DFT results

At the PBEsol level, cubic lead(II) oxide (PbO) (Fm-3m) shows a modulus of rigidity (Hill average) of 39.06 GPa, an E_Hill of 103.8 GPa, an elastic stiffness c11 of 180.2 GPa, an elastic stiffness c12 of 60.71 GPa, an elastic stiffness c44 of 29.20 GPa and a Poisson's ratio (Voigt–Reuss–Hill average) of 0.328. At the MACE-MPA-0+D3(BJ) (machine-learned potential) level, trigonal Al2MgO6Sn (P-3m1) shows a modulus of rigidity (Hill average) of 66.31 GPa, an E_Hill of 167.6 GPa, an elastic stiffness c11 of 294.9 GPa, an elastic stiffness c12 of 115.4 GPa, an elastic stiffness c13 of 64.44 GPa and an elastic stiffness c33 of 118.0 GPa. According to PET-OMat-S (machine-learned potential), orthorhombic Al8CoCu3Ru4 (Amm2) has a modulus of rigidity (Hill average) of 81.14 GPa, an E_Hill of 207.5 GPa, a Poisson's ratio (Voigt–Reuss–Hill average) of 0.279, an isotropic aggregate VP of 6.231 km s⁻¹, a shear sound speed (polycrystalline) of 3.452 km s⁻¹ and a Debye temperature from elastic constants of 483.7 K. At the MACE-MPA-0 (machine-learned potential) level, GdNiGa4Ge2 (R-3m) shows a modulus of rigidity (Hill average) of 28.98 GPa, an E_Hill of 76.19 GPa, an elastic stiffness c11 of 116.4 GPa, an elastic stiffness c12 of 45.06 GPa, an elastic stiffness c13 of 46.00 GPa and an elastic stiffness c33 of 108.5 GPa. According to PET-OMAD-S (machine-learned potential), monoclinic La4P2SbTe (P2/m) has a modulus of rigidity (Hill average) of 23.34 GPa, an E_Hill of 62.12 GPa, a Poisson's ratio (Voigt–Reuss–Hill average) of 0.331, an isotropic aggregate VP of 3.925 km s⁻¹, a shear sound speed (polycrystalline) of 1.973 km s⁻¹ and a Debye temperature from elastic constants of 212.0 K. At the PET-OMAD-S (machine-learned potential) level, tetragonal CaMgSb2 (I4/mmm) shows a modulus of rigidity (Hill average) of 29.22 GPa, an E_Hill of 69.41 GPa, an elastic stiffness c11 of 89.89 GPa, an elastic stiffness c12 of 27.77 GPa, an elastic stiffness c13 of 13.47 GPa and an elastic stiffness c33 of 56.97 GPa. At the SevenNet-0 (machine-learned potential) level, orthorhombic Ga2Ir2MgNiZr3 (Amm2) shows a modulus of rigidity (Hill average) of 21.49 GPa, an E_Hill of 60.83 GPa, a Poisson's ratio (Voigt–Reuss–Hill average) of 0.415, an isotropic aggregate VP of 3.997 km s⁻¹, a shear sound speed (polycrystalline) of 1.520 km s⁻¹ and a Debye temperature from elastic constants of 197.9 K. According to PET-OMat-S (machine-learned potential), cubic AlHf3 (Pm-3n) has a modulus of rigidity (Hill average) of 55.85 GPa, an E_Hill of 142.9 GPa, an elastic stiffness c11 of 219.5 GPa, an elastic stiffness c12 of 52.10 GPa, an elastic stiffness c44 of 42.38 GPa and a Poisson's ratio (Voigt–Reuss–Hill average) of 0.279.